rhombohedral Ta11Au2C9 (R3m, #160)
functional: r2SCAN
net magnetic moment μ: 0.00 μB per atom